Calculated properties

At the r²SCAN level, GaAlSc4YN7 in Cm (remark: doubtful: this method may have relaxed the cell to another structure than the given one) shows an energy of mixing ΔE_mix (reference states: YSc4Al2N7 and YSc4Ga2N7, both in space group Cm) of -3.020 meV atom⁻¹.